With HSE06 on r2SCAN+rVV10 geometries, we obtain for P42/nmc tetragonal HfO<sub>2</sub>, Sc on 6.25% of cation sites, compensating O vacancies on 1.56% of O sites (-3% biaxial strain relative to the polar phase's (001) plane, lowest-energy orientation for this phase, one Hf<sub>30</sub>Sc<sub>2</sub>O<sub>63</sub> SQS cell) (remark: not checked against measurements) a calculated band gap (counting any defect levels) of 5.7 eV.
Calculations on an added O atom (bonded to 3 Hf at 2.10 to 2.20 Å and 1 Ti at 2.16 Å; 2.1 Å into the monoclinic HfO2(010) from the electrode's outer plane) at interstitial O (2.1 Å into the monoclinic HfO2(010) from the electrode's outer plane) in a stack of monoclinic HfO<sub>2</sub>(010) slab contacted on both sides by TiN(001) with PBEsol ΔSCF on r2SCAN geometries (remark: atoms' shifts narrowly missed their lab check; one small model of the interface; the stack has a lower, rebuilt form; includes a wider rearrangement of the stack; atoms move off their sites; the oxide's binding energies are probably too high) yield a core-level O 1s binding energy (from the Fermi level, calibrated to one measured line) of 531.53 eV.
Calculations on the point defect Rh<sub>i</sub> in baddeleyite-type HfO<sub>2</sub> (spin-polarized, total moment 1 μB at charge state +4 and 0 μB at charge state +3) with HSE06 (remark: an unsure charge correction; such energies were too low in their lab check) yield a vertical emission energy if radiative (electron capture at charge +4) of 4.70 eV.
Calculations on gaseous AlH2(NH3)⁻ (singlet, in loosely held pieces, anion of: amminedihydridoaluminium) with ωB97X-D3(BJ) yield a shortest Al-H distance of 1.696 Å and a Al-N distance of 3.085 Å.
Calculations on an O vacancy holding one H (charge 0; as H on metal; the missing O was bonded to 1 In, 1 Ga and 1 Zn; nearest metals In at 1.8 Å, Zn at 2.0 Å, Ga at 2.3 Å, In at 3.7 Å and Zn at 4.1 Å) in low-density a-InGaZnO<sub>4</sub> model with ρ = 4.75 g·cm⁻³ with LAK on r2SCAN geometries (remark: not checked against measurements; a learned potential made the glass; this form is never the stable one in HSE06) yield a standard deviation of the whole ESR pattern from In, Ga and H hyperfine splittings of 462.6 mT, a standard deviation of the whole ESR pattern from In, Ga and H hyperfine splittings (without the nucleus that adds most) of 24.2 mT and a participation ratio of the spin (as a share of a cell of about 170 atoms) of 0.042.
Calculations on oxygen interstitial in a-In<sub>2</sub>O<sub>3</sub> (at a site where it relaxes in charge state 0 to a peroxide ion, with O–In bonds of 2.21, 2.45 and 2.57 Å on one O and 2.18 and 2.23 Å on the other) with DD-PBE0 (remark: a learned potential made the glass; not checked against measurements, and a related check on crystals missed; one site in one model) yield a transition level below conduction band (0/-2) of 0.70 eV and a transition level above valence band (0/-2) of 1.94 eV.
Calculations on an interstitial Tl atom in OSG (SiCOH) with two methyl groups per three Si atoms (in the 0 charge state, mean over the most stable site of each cell) with r²SCAN (remark: not checked against measurements; the glass is a bond-switching model) yield a solution energy (against bulk Tl) of 1.81 eV and a solution energy (against a free Tl atom) of -0.27 eV.
With HSE06, we obtain for L10 PtCd (structure optimized with r2SCAN) a product ρλ of resistivity and mean free path (constant mean free path, along a) of 14.0 ×10⁻¹⁶ Ω m², a product ρλ of resistivity and mean free path (constant mean free path, along c) of 9.09 ×10⁻¹⁶ Ω m² and a product ρλ of resistivity and mean free path (constant mean free path, from the conductivity's mean over directions) of 11.8 ×10⁻¹⁶ Ω m².
Calculations on Au on Hf's site in HfZrO4 in Pc (polar orthorhombic phase, Hf and Zr in alternate (001) planes, charge -3, atom: Zr with 7 O at 2.04 to 2.31 Å and 1 Au at 2.84 Å, 2.8 Å from the defect) with PBEsol ΔSCF on r2SCAN geometries (remark: such values missed their lab check, which had only other elements) yield a core-level Zr 3d binding-energy shift (relative to the perfect crystal) of -0.59 eV.
With r2SCAN ΔSCF on HSE06 geometries, we obtain for a Hf atom (bonded to 7 O at 2.03 to 2.28 Å; 6.4 Å into the orthorhombic HfO2 from the interface) in a stack of orthorhombic HfO<sub>2</sub>(100) slab supported on non-crystalline Al<sub>2</sub>O<sub>3</sub> (remark: atoms' shifts narrowly missed their lab check; one small model of the interface; the frozen core made Hf's shifts 21% too large in test molecules) a core-level Hf 4f binding-energy shift (relative to the mean line inside the orthorhombic HfO2) of 0.04 eV.
Calculations on the cleavage of adsorbed CCN into CN* and C* at the IrSi(011) surface terminated by Si atoms (Miller indices for b < a < c) with r2SCAN+rVV10//rev-vdW-DF2 (remark: not checked against measurements) yield a reaction energy (each species adsorbed separately) of 0.68 eV.
With PBE0-D3(BJ)//ωB97X-D3(BJ), we obtain for the NbO<sub>2</sub>⁺ + OH + 2e⁻ channel in electron ionization of gas-phase NbO<sub>2</sub>(OH) (remark: not checked against measurements) a thermochemical threshold energy at 0 K of 12.70 eV.
With DLPNO-CCSD(T)/CBS//B3LYP-D4 plus ωB97M-V/SMD solvation with no outer waters, we obtain for the ligand substitution reaction [Ga(H<sub>2</sub>O)<sub>6</sub>]³⁺ + C<sub>5</sub>H<sub>5</sub>N → [Ga(C<sub>5</sub>H<sub>5</sub>N)(H<sub>2</sub>O)<sub>5</sub>]³⁺ + H<sub>2</sub>O in water (ligand, in any protonation state: pyridine) (remark: the same calculation in ωB97M-V/SMD missed its lab check; the method's mean absolute error on like measurements is 9.5 log units) a log10 of the binding constant at 25 °C of 3.8.
With rev-vdW-DF2//r2SCAN+rVV10, we obtain for the etch step NF3(g) → 2 F (each on 1 Zr) + F (on 2 Zr) + N (on 1 O), which forms NO, where the NO is held as a cation (NF3 breaking its N-F bond) on clean (-111) facet of m-ZrO<sub>2</sub> (surface area of 1.33 nm² per cell) (remark: not checked against measurements) an activation barrier (from the adsorbed state) of 0.17 eV, a transition-state energy (relative to the separated reactants) of -0.16 eV, a reverse barrier of 4.97 eV and an overall barrier (largest rise from any state to a later one) of 0.17 eV.
With PW6B95-D3(BJ)//ωB97X-D3(BJ), we obtain for the gas-phase reaction MoOCl4 + Si(NH2)(OSiH3)3 → MoO(NH2)Cl3 + SiCl(OSiH3)3 (second reactant: a molecular model of an amino group on oxide; surface modeled: silicon oxynitride) (remark: not checked against measurements) an activation enthalpy at 298 K (from separated reactants, singlet path) of 9.4 kJ/mol.
With rev-vdW-DF2, we obtain for the surface reaction CHCHCHC_ads → CCHCHC_ads + H_ads on single-crystal W(110) a C-H distance in the transition state (breaking bond) of 1.53 Å, a magnitude of the transition state's imaginary frequency (rigid slab) of 1114 cm-1, a net Bader charge on the adsorbate in the transition state of -1.99 e and a zero-point correction to the forward barrier of -0.12 eV.
With r²SCAN, we obtain for the point defect Sb<sub>Al</sub> in α-Al<sub>2</sub>O<sub>3</sub> (spin-polarized, total moment 0 μB at charge state 0 and 1 μB at charge state -1) (remark: from an extrapolated curve; such barriers missed their lab check, and real ones can be far lower) a classical capture barrier from the configuration-coordinate curves (electron capture at charge 0) of 0.08 eV and a Marcus capture barrier (electron capture at charge 0) of 0.06 eV.
Calculations on the reaction [C6H5N]H* + RuO4 → [C6H5N]ORuO2(OH)* at a full inhibitor layer of aniline (bound by aniline → C6H6N* + ½ H2; 5.4 per nm²) on clean (111) facet of Cu (A = 1.48 nm² per cell) with rev-vdW-DF2//r2SCAN+rVV10 (remark: not checked against measurements) yield a transition-state energy (relative to the separated reactants) of 0.12 eV, an activation barrier (from the adsorbed state) of 0.66 eV and a reaction energy (from the separated reactants to the adsorbed products) of -1.21 eV.
Calculations on the sublimation 1/2 Rh2(C5HF6N2)4(MeCN)2(s) → RhC12F12H5N5(g) (C5HF6N2 has SMILES FC(F)(F)c1cc(C(F)(F)F)[n-]n1) (molecular solid crystallizing in P-1, primitive cell containing 1 formula unit) with PBE0-D4//rev-vdW-DF2 (remark: the same calculation in rev-vdW-DF2 missed its lab check on differences between like compounds) yield a static sublimation energy (no vibrations) of 345.1 kJ/mol and a sublimation enthalpy at 298 K (estimated as the static energy minus 2RT) of 340.1 kJ/mol.
With RPBE//rev-vdW-DF2, we obtain for the reaction Rh(cyclo[CCH2CH2CHCHCH2CH2CH])(EtCp)* → Rh(EtCp)* + cyclo[CCH2CH2CHCHCH2CH2CH]* on Rh(211) (remark: this method puts whole depositions too far uphill) a reaction energy (each species adsorbed separately) of -1.07 eV.
Calculations on substitutional F at the O site in a-InGaZnO with In:Ga:Zn = 2:1:1 with HSE06 (remark: a learned potential made the glass; not checked against measurements; some sites trap no further electrons; some of its traps are shallow in r2SCAN, and may ionise in a larger cell) yield a standard deviation over sites of the transition level (+1/-1) of 0.36 eV.
With r²SCAN, we obtain for slip by 1/6[11-2] on (111) in GaN in F-43m (in the glide set, beside an intrinsic fault, as in twinning) a slip vector length of 1.837 Å.
Calculations on the B<sub>Si</sub>–Na<sub>i</sub> center in low quartz (SiO<sub>2</sub>) (charge +1, C1 symmetry, local vibrational mode: the 2nd highest of 4) with r²SCAN (remark: its lab check passed, but had no case like this; may lie within the host's longitudinal optical band) yield an isotope shift of the harmonic wavenumber (¹⁰B in place of ¹¹B at the defect's B) of 28.9 cm-1 and an isotope shift of the harmonic wavenumber (¹⁸O in place of ¹⁶O at an O 1.36 Å from the defect's B) of -14.7 cm-1.
With r2SCAN with HSE06 band edges, we obtain for interstitial Mn in 4H-SiC in P63mc (remark: a lower state may be missing; a further charge may be stable) a highest stable charge of 2 e and a lowest stable charge of -1 e.
With r2SCAN-D4//ωB97X-D3(BJ), we obtain for the gas-phase dissociative electron attachment e⁻ + WMe4 → WMe3 + CH3⁻ (remark: not checked against measurements) a thermochemical threshold energy at 0 K of 3.01 eV.
With r2SCAN (VASP), we obtain for substitutional O on the Si site at the (111) intrinsic stacking fault in cubic Si in Fd-3m (charge state 0, relative to its bulk site) (remark: not checked against measurements) a site energy (0.4 Å from the fault's middle, in hexagonal stacking) of -0.047 eV, a site energy (2.8 Å from the fault's middle, in hexagonal stacking) of 0.041 eV, a site energy (3.6 Å from the fault's middle, in cubic stacking) of -0.030 eV, a site energy (5.9 Å from the fault's middle, in cubic stacking) of 0.034 eV and a site energy (9.8 Å from the fault's middle, in cubic stacking) of 0.002 eV.
With HSE06, we obtain for Pca2₁ Hf<sub>0.5</sub>Zr<sub>0.5</sub>O<sub>2</sub> with 6.25% Dy on cation sites, compensated by vacancies on 1.56% of O sites (fully relaxed Hf<sub>15</sub>Zr<sub>15</sub>Dy<sub>2</sub>O<sub>63</sub> supercell, one special quasi-random structure) a mean static permittivity (at fixed strain) of 22.8, a static permittivity along the long axis a (at fixed strain) of 19.7, a static permittivity along b (at fixed strain) of 24.0 and a static permittivity along the polar axis c (at fixed strain) of 24.7.
Calculations on the gas-phase reaction Ge(OH)2 → Ge(OH) + OH with ωB97M-V//PBE0-D3(BJ) (remark: not checked against measurements) yield a bond dissociation enthalpy at 298 K of 443.5 kJ/mol, a Gibbs energy of reaction at 298 K and 1 bar of 398 kJ/mol, a Gibbs energy of reaction at 500 K and 1 bar of 368 kJ/mol and a Gibbs energy of reaction at 700 K and 1 bar of 338 kJ/mol.
With PBEsol ΔSCF on r2SCAN+rVV10 geometries, we obtain for a surface Ir atom (bonded to 9 Ir, and to O and C of the adsorbate; 1.3 Å below the adsorbate-free surface's top heavy atom) beside reacted CoCp(CO)2 (split into C6H5CoO (on Ir) and CO (on Ir)) on (2×2)-O_fcc/Ir(111) at θ_O = 0.25 (coverage = 0.98/nm2) (remark: its lab check passed, but had no case like this; other products may be lower) a core-level Ir 4f7/2 binding energy (from the Fermi level, calibrated to one measured line) of 60.48 eV and a core-level Ir 4f7/2 binding-energy shift (relative to the substrate's own line) of -0.32 eV.
Calculations on gaseous In(hmds) (name: (bis(trimethylsilyl)amido)indium) with ωB97M-V//ωB97X-D3(BJ) yield a change in the cation's energy on relaxing from the neutral's geometry of -0.50 eV and a change in the anion's energy on relaxing from the neutral's geometry of -0.19 eV.
Calculations on the gas-phase dissociation Si(OMe)(OEt) → Si(OEt) + OCH3 with B2GP-PLYP-D3(BJ)//ωB97X-D3(BJ) (remark: not checked against measurements) yield a bond dissociation energy at 0 K of 4.74 eV.
Calculations on Pca2₁ Hf<sub>0.5</sub>Zr<sub>0.5</sub>O<sub>2</sub> with 3.12% Ca on cation sites, compensated by vacancies on 1.56% of O sites (-2% biaxial strain relative to the polar phase's (001) plane, lowest-energy orientation for this phase, one Zr<sub>16</sub>Hf<sub>15</sub>CaO<sub>63</sub> SQS cell) with PBEsol (remark: not checked against measurements) yield a shortest edge of the pseudocubic cell of 4.938 Å, a middle edge of the pseudocubic cell of 5.140 Å and a longest edge of the pseudocubic cell of 5.267 Å.